Simulation summary

crystal; symmetry; case; method; remark; result
the reaction CoCl2* → CoCl* + Cl* on Al/Co-terminated CoAl(110) precovered with 5.5 C2H5 per nm²; -; 0.91 nm² cell; RPBE//rev-vdW-DF2; "this method puts whole depositions too far uphill; the layer rearranges into a higher form than its reference, and a lower one may exist; the program warned about an electronic state; the search may have missed a lower arrangement of the layer"; reaction energy (each species adsorbed separately) -0.99 eV
amorphous indium gallium zinc oxide with an atomic ratio of In:Ga:Zn = 1:2:1; -; Zn atom (bonded to 4 O at 1.98 to 2.01 Å), defect-free quenched configuration #6; LAK on r²SCAN geometries; "such values missed their lab check; a learned potential made the glass"; quadrupole coupling C_Q of ⁶⁷Zn 26.5 MHz
lone sodium (Na) atom on free-standing pristine monolayer 1H-WSe2, lattice stretched 2% in both in-plane directions; -; -; r²SCAN+rVV10; this method missed its lab check; "binding energy (at its deepest site, against the free atom, positive if bound) 1.10 eV; energy relative to the free atom (at the transition state for passing through) 3.93 eV; energy relative to bulk Na (at its deepest site) 0.03 eV; energy relative to bulk Na (at the transition state for passing through) 5.06 eV"
bond-breaking step Al(CH3)Cl2* → AlCl2* + CH3* on the Al/Cu-terminated (101) slab of θ-CuAl2; -; -; rev-vdW-DF2; this method puts whole depositions too far uphill; reaction energy (each species adsorbed separately) 0.22 eV
reactant complex of the gas-phase abstraction Rh(EtCp)(CO)2 + H → Rh(cyclo[C(CH2CH2)CHCHCHCH])(CO)2 + H2; -; spin multiplicity 2; PBE0-D3(BJ)//ωB97X-D3(BJ); not checked against measurements; enthalpy at 298 K relative to the separated reactants -102.3 kJ/mol
non-crystalline Ga-Zn oxide of metal composition Ga:Zn = 1:1; -; "Ga atom (bonded to 4 O; 3.06 Å from the defect) at an O vacancy (charge +2; the missing O was bonded to 1 Ga and 2 Zn; nearest metals Zn at 2.5 Å, Zn at 2.5 Å, Ga at 2.8 Å, Ga at 3.1 Å and Ga at 3.4 Å)"; DFT-r2SCAN; "not checked against measurements; a learned potential made the glass; includes a lasting rearrangement of the glass; without the cell's charged background, about 0.2 eV higher per unit of positive charge; with the core hole its sign may differ"; "initial-state Ga 1s binding-energy shift (relative to its element's mean in the defect-free film) 0.02 eV; initial-state Ga 1s binding-energy shift (relative to the same atom without the defect) -0.04 eV"
H-Si(110) with one Si-H bond on each topmost Si atom; -; one impact of a neutral 25 eV Ar atom, straight down the normal, aimed 1.30 Å off the H atom sitting 1.2 Å above the top and 1.31 Å off the Si atom at the top, slab at 0 K, at the point of strongest force on the projectile; PBEsol on r²SCAN geometries; "not checked against measurements; one trajectory, not a mean"; potential energy (relative to the slab at rest and the projectile far away) 13.64 eV
reaction Zr(CH3O)(MeCp)2(CH3)* + H* → Zr(MeCp)2(CH3)* + CH3OH* on Al-terminated D023-ZrAl3(110); -; -; harmonic transition-state theory on RPBE//rev-vdW-DF2; "the saddle is only one stage's, and another may be higher; the barrier may be too low, as DFT didn't follow the whole path; DFT didn't follow the whole path"; "log10 of the forward rate constant in s⁻¹ (200 °C, per site at unit coverages) -6.1; log10 of the forward rate constant in s⁻¹ (300 °C, per site at unit coverages) -2.6; log10 of the forward rate constant in s⁻¹ (400 °C, per site at unit coverages) -0.2; log10 of the backward rate constant in s⁻¹ (300 °C, per site at unit coverages) 3.0"
ferroelectric LiTaO3; R3c; Mg on Li's site; DFT-HSE06; "a less sure level; may be too deep; the host's gap is unsure; this method missed its lab check"; transition level below conduction band (+1/0) 0.18 eV
4H-silicon carbide; -; silicon on the carbon site paired with a carbon vacancy, hk configuration on C sites, total magnetic moment 0 μ_B for q = 0 and 1 μ_B for q = -1; DFT-r2SCAN; such barriers missed their lab check, and real ones can be far lower; "classical capture barrier from the configuration-coordinate curves (electron capture at charge 0) 0.01 eV; Marcus capture barrier (electron capture at charge 0) 0.01 eV; Marcus capture barrier (hole capture at charge -1) 1.60 eV"
AlN in the layered hexagonal phase constrained to stay flat, with As replacing 4.17% of the anions; -; no external stress, supercell composition Al48N46As2; r²SCAN+rVV10; not checked against measurements; "lattice constant a 3.362 Å; lattice constant c 4.123 Å"
Ta at the Σ9 (114)[1-10] symmetric tilt grain boundary in fcc Cu; -; one solute atom per 1.08 nm²; DFT-r2SCAN; only its sign was checked against measurements; "Rice-Wang change in the work of separation per solute atom (negative if embrittling) (solute at its most stable site on either fracture surface) 0.39 eV; change in the work of separation per area (solute at its most stable site on either fracture surface) 0.06 J/m²"
amorphous In-Ga-Zn oxide (In:Ga:Zn = 5:1:3); -; O atom (bonded to 1 In, 1 Ga and 1 Zn at 1.79 to 2.10 Å), defect-free, quenched sample 5; LAK on r²SCAN geometries; "such values missed their lab check; a learned potential made the glass"; quadrupole coupling C_Q of ¹⁷O 4.11 MHz
third intermediate in the aqueous cleavage of the Si-O bond of Si(CH3)2(OH)-OH (a cluster model of a low-k organosilicate) by water; -; "3 further explicit waters, in pure water, associative path; at this point: adduct"; ωB97M-V/SMD//B3LYP-D4; -; "Si-O Wiberg bond order (bond to the leaving group) 0.52; intrinsic atomic orbital charge on the central Si 1.68 e; intrinsic atomic orbital charge on the leaving O -0.93 e"
the gas-phase abstraction SiH2I2 + NH2 → SiHI2 + NH3; -; -; ωB97X-D3(BJ); -; "Si-H distance (reacting bond in the first reactant) 1.48 Å; Si-H Mayer bond order (reacting bond in the first reactant) 0.94; Hirshfeld charge on the Si in the first reactant 0.24 e"
amorphous LaAlO3; -; reaction La-O + CH3OH → La-OCH3 + H-O of one molecule with one La-O bond, at one 2.33 Å bond picked as typical, with the attacked La bonded to 7 O, and the leaving O to 1 Al and 2 La at angles of 98° and 131° to the bond; rev-vdW-DF2 on r²SCAN+rVV10 geometries; "the same calculation in r2SCAN+rVV10 missed its lab check on reaction energies; a learned potential made the glass; other bonds change too; the search is unsure in glasses with a metal; the attacked bond doesn't fully break; includes a lasting rearrangement of the glass"; reaction energy (from the free gas and the empty glass, negative if favourable) 1.19 eV
hydroxylated α-Al2O3(0001) (15.3 bridging OH/nm²); -; Ga atom (bonded to 3 Br, and to O of the surface) of intact adsorbed GaBr3, at a coverage of 0.73/nm²; r²SCAN ΔSCF on r²SCAN+rVV10 geometries; not checked against measurements; "core-level Ga 2p3/2 binding-energy shift (relative to Ga bonded to 3 Br in gaseous GaBr3) -2.66 eV; initial-state part of the Ga 2p3/2 shift (relative to Ga bonded to 3 Br in gaseous GaBr3) -1.86 eV; final-state (screening) part of the Ga 2p3/2 shift (relative to Ga bonded to 3 Br in gaseous GaBr3) -0.80 eV"
non-polar Pbcn phase of HfO2 with 6.25% of the cations replaced by La and 6.25% by V; -; relaxed lattice parameters and positions (zero stress), one Hf28La2V2O64 SQS, no configurational averaging; r²SCAN+rVV10; -; "effective coordination number of La 6.2; mean bond length of La 2.367 Å; effective coordination number of Hf 5.7; mean bond length of Hf 2.078 Å; effective coordination number of V 4.5; mean bond length of V 1.821 Å"
clean (010) face of beta-Ga2O3; -; "etch step *Ga + *OH + HBr(g) → *Ga-Br + H2O(g) (HBr turning OH into H2O; once the site has reacted with 1 HBr), 1.37 nm² supercell"; transition-state theory on rev-vdW-DF2//r²SCAN+rVV10; "not checked against measurements; a barrierless path may exist; the barrier may be largely the molecule's release from another site; the surface is metastable, as it has a lower form"; "log10 of the rate of crossing the barrier in s⁻¹ (from the gas at 1 Torr, per free site, 25 °C) 4.4; log10 of the rate of crossing the barrier in s⁻¹ (from the gas at 1 Torr, per free site, 250 °C) 3.6; log10 of the rate of crossing the barrier in s⁻¹ (from the gas at 1 Torr, per free site, 600 °C) 3.3; log10 of the rate constant of crossing the barrier in s⁻¹ (from the adsorbed state, 25 °C) 5.3; log10 of the rate constant of crossing the barrier in s⁻¹ (from the adsorbed state, 250 °C) 8.3; log10 of the rate constant of crossing the barrier in s⁻¹ (from the adsorbed state, 600 °C) 9.9"
a-HfO2/a-InGaZn4O7 stack; -; "In atom (bonded to 4 O at 2.02 to 2.11 Å; 2.4 Å from the defect's centre; 3.8 Å into the amorphous InGaZn4O7 from the interface) at an O vacancy (charge +2; 5.5 Å into the amorphous InGaZn4O7 from the interface) in a stack"; DFT-HSE06; "one small model of the interface; includes a wider rearrangement of the stack"; intrinsic-atomic-orbital (IAO) charge of In (ground state) 1.06 e
beta-silicon nitride; -; carbon replacing silicon paired with germanium replacing silicon, N↑ − N↓ equivalent to 0 μB at q = -2 and 1 μB at q = -3, higher-lying local minimum at q = -2; DD-r²SCAN; "one charge is never the lowest (negative U); one vibration describes it poorly; such values missed their lab check"; "Huang Rhys factor (charge -2, from the geometry of charge -3) 26; effective phonon energy (charge -2, along the -2/-3 configuration coordinate) 59 meV; effective phonon energy (charge -3, along the -2/-3 configuration coordinate) 54 meV; emission width at 0 K (hole capture at charge -3) 0.41 eV"
hydrogenated amorphous SiCN with 21 atomic percent hydrogen (simulated as Si46N32C26H28); -; reaction Si-H + H2 → Si-H + H2 of one molecule with one Si-H bond, at one 1.49 Å bond picked for a low transition state, with the attacked Si bonded to 1 H, 1 N and 2 C, and the leaving H to 1 Si, at the transition state; r²SCAN+rVV10; "the glass is a bond-switching model; other bonds change too"; "Bader charge of the attacked Si 2.66 e; Bader charge of the leaving H -0.62 e; Bader charge of the molecule's attacking H -0.20 e; Bader charge of the transferred H 0.07 e"
dissociative electron capture by gaseous Mo(C6H6)(CO) to form the Mo(CO)⁻ anion and neutral C6H6; -; -; CCSD(T)//ωB97X-D3(BJ); "not checked against measurements; some of this molecule's thresholds have a large triples correction; a ground state's spin is unsure"; thermochemical threshold energy at 0 K 2.00 eV
atomic N adsorbed on bare tetragonal W2N(001), of the β-Mo2N type; -; surface coverage 0.68 /nm²; r²SCAN+rVV10; the surface is metastable, as it has a lower form; "deformation energy of the surface 0.63 eV; interaction energy of the deformed adsorbate and surface -6.49 eV; nonlocal dispersion term of the adsorption energy -0.12 eV; zero-point energy change on adsorption 0.08 eV; highest harmonic wavenumber of the adsorbate 555 cm-1"